DFT results

We ran r²SCAN+D3(BJ)+SOC on Cs2PtI3F3 (Fmm2) (remark: doubtful: it includes the strain energy of another functional's geometry) and found that its energy of formation is -1.7 eV per atom.